Bi3Cu3Ag [No. 107] / BLYP / mean density of states in a window of roughly ±0.2 eV centred on EF: 0.399 states/eV per atom
CSi7 [P-4m2], -1.5% uniaxial strain along [110] / DFT (r2SCAN) / mean density of states in a window of roughly ±0.2 eV centred on EF: 0.026 states/eV per atom / strain energy Es: 1.937 meV/atom / uniaxial stress σ (positive in tension): -2.330 GPa